r²SCAN predicts that a (001) slab of NaMgF3 [Pnma, no. 62] (10.7 Å slab) has a surface energy of 0.80 J/m².

LDA predicts that the (010) surface of SnS [Pnma] (8.1 Å film) has a surface energy of 0.57 J/m².